RbIrS2 (P-3m1)
functional: DFT-LDA
GH: 44.59 GPa
Young's modulus (Voigt–Reuss–Hill average): 114.5 GPa
elastic stiffness constant C11: 170.2 GPa
elastic stiffness constant C12: 66.74 GPa
elastic stiffness constant C13: 49.25 GPa